{"compound": "Ir2CuO6", "space_group": "P42/mnm", "method": "r2SCAN meta-GGA", "relative change in magnetic moment per unit volumetric strain, (dM/M)/(dV/V)": 2.58, "bulk modulus under hydrostatic loading [GPa]": 236}
{"compound": "Zn6Cu2Mn", "space_group": "C2/m", "method": "r2SCAN meta-GGA", "relative change in magnetic moment per unit volumetric strain, (dM/M)/(dV/V)": 0.57, "bulk modulus under hydrostatic loading [GPa]": 107}
{"compound": "CuTiBaAs2", "space_group": "I-4m2", "method": "r2SCAN meta-GGA", "relative change in magnetic moment per unit volumetric strain, (dM/M)/(dV/V)": 2.09, "bulk modulus under hydrostatic loading [GPa]": 61.3}
{"compound": "Pt3Co", "space_group": "I4/mmm", "method": "r2SCAN meta-GGA", "relative change in magnetic moment per unit volumetric strain, (dM/M)/(dV/V)": 0.60, "bulk modulus under hydrostatic loading [GPa]": 243}
{"compound": "VSbO2", "space_group": "C2/m", "method": "r2SCAN+U", "relative change in magnetic moment per unit volumetric strain, (dM/M)/(dV/V)": -0.23, "bulk modulus under hydrostatic loading [GPa]": 140}
{"compound": "Zr6NiCl15", "space_group": "Im-3m", "method": "r2SCAN meta-GGA", "relative change in magnetic moment per unit volumetric strain, (dM/M)/(dV/V)": 0.25, "bulk modulus under hydrostatic loading [GPa]": 33.2}
{"compound": "ZnRh2Y5", "space_group": "I4/mcm", "method": "r2SCAN meta-GGA", "relative change in magnetic moment per unit volumetric strain, (dM/M)/(dV/V)": -2.89, "bulk modulus under hydrostatic loading [GPa]": 61.9}
{"compound": "NiFeZr6", "space_group": "Amm2", "method": "r2SCAN meta-GGA", "relative change in magnetic moment per unit volumetric strain, (dM/M)/(dV/V)": 3.17, "bulk modulus under hydrostatic loading [GPa]": 99.3}
{"compound": "GaCoMn2", "space_group": "Imm2", "method": "r2SCAN meta-GGA", "relative change in magnetic moment per unit volumetric strain, (dM/M)/(dV/V)": 0.69, "bulk modulus under hydrostatic loading [GPa]": 115}
{"compound": "MgSc3N", "space_group": "Pm", "method": "r2SCAN meta-GGA", "relative change in magnetic moment per unit volumetric strain, (dM/M)/(dV/V)": -0.09, "bulk modulus under hydrostatic loading [GPa]": 72.1}
{"compound": "Zn17TiHf", "space_group": "R3m", "method": "r2SCAN meta-GGA", "relative change in magnetic moment per unit volumetric strain, (dM/M)/(dV/V)": 7.57, "bulk modulus under hydrostatic loading [GPa]": 104}
{"compound": "CsCl-type MnV", "method": "r2SCAN meta-GGA", "relative change in magnetic moment per unit volumetric strain, (dM/M)/(dV/V)": 1.97, "bulk modulus under hydrostatic loading [GPa]": 89.9}
{"compound": "Al8Cr", "space_group": "I4/mmm", "method": "r2SCAN meta-GGA", "relative change in magnetic moment per unit volumetric strain, (dM/M)/(dV/V)": 1.15, "bulk modulus under hydrostatic loading [GPa]": 92.3}
{"compound": "tetragonal copper manganese arsenide", "space_group": "P4/nmm", "method": "r2SCAN meta-GGA", "relative change in magnetic moment per unit volumetric strain, (dM/M)/(dV/V)": 0.56, "bulk modulus under hydrostatic loading [GPa]": 83.0}
{"compound": "Ru4MnV5", "space_group": "P4/mmm", "method": "r2SCAN meta-GGA", "relative change in magnetic moment per unit volumetric strain, (dM/M)/(dV/V)": 3.70, "bulk modulus under hydrostatic loading [GPa]": 196}
{"compound": "Ni3Cu", "space_group": "I4/mmm", "method": "r2SCAN meta-GGA", "relative change in magnetic moment per unit volumetric strain, (dM/M)/(dV/V)": 0.99, "bulk modulus under hydrostatic loading [GPa]": 205}
{"compound": "CuNi", "space_group": "Cm", "method": "r2SCAN meta-GGA", "relative change in magnetic moment per unit volumetric strain, (dM/M)/(dV/V)": 2.22, "bulk modulus under hydrostatic loading [GPa]": 188}
{"compound": "NbMnSe4", "space_group": "C2/m", "method": "r2SCAN+rVV10", "relative change in magnetic moment per unit volumetric strain, (dM/M)/(dV/V)": 0.46, "bulk modulus under hydrostatic loading [GPa]": 31.9}
{"compound": "Ba2VB2O6", "space_group": "C2/m", "method": "r2SCAN+U", "relative change in magnetic moment per unit volumetric strain, (dM/M)/(dV/V)": 0.05, "bulk modulus under hydrostatic loading [GPa]": 82.9}
{"compound": "Pt2Pd2Co", "space_group": "I4/mmm", "method": "r2SCAN meta-GGA", "relative change in magnetic moment per unit volumetric strain, (dM/M)/(dV/V)": -0.10, "bulk modulus under hydrostatic loading [GPa]": 213}
{"compound": "Ir2YBa3O9", "space_group": "P-3m1", "method": "r2SCAN meta-GGA", "relative change in magnetic moment per unit volumetric strain, (dM/M)/(dV/V)": 0.08, "bulk modulus under hydrostatic loading [GPa]": 162}
{"compound": "Co3Ir", "space_group": "I4/mmm", "method": "r2SCAN meta-GGA", "relative change in magnetic moment per unit volumetric strain, (dM/M)/(dV/V)": 0.41, "bulk modulus under hydrostatic loading [GPa]": 230}
{"compound": "In2Sr2Ba3", "space_group": "R-3m", "method": "r2SCAN meta-GGA", "relative change in magnetic moment per unit volumetric strain, (dM/M)/(dV/V)": 0.17, "bulk modulus under hydrostatic loading [GPa]": 18.7}
{"compound": "Sn4Mn", "space_group": "I4/mmm", "method": "r2SCAN meta-GGA", "relative change in magnetic moment per unit volumetric strain, (dM/M)/(dV/V)": 0.69, "bulk modulus under hydrostatic loading [GPa]": 51.7}